LAK on r2SCAN geometries predicts that a Ga atom (bonded to 4 O; 3.41 Å from the defect) at an O vacancy holding two H (charge 0; as two H on metals; the missing O was bonded to 1 In, 1 Ga and 1 Zn; nearest metals Ga at 1.7 Å, Zn at 2.0 Å, In at 2.6 Å, Zn at 3.0 Å and In at 3.6 Å) in amorphous InGaZnO4 of low density (5.24 g/cm³) (remark: such values missed their lab check; a learned potential made the glass; includes a lasting rearrangement of the glass) has a ⁷¹Ga quadrupole coupling constant (C_Q) of 21.4 MHz.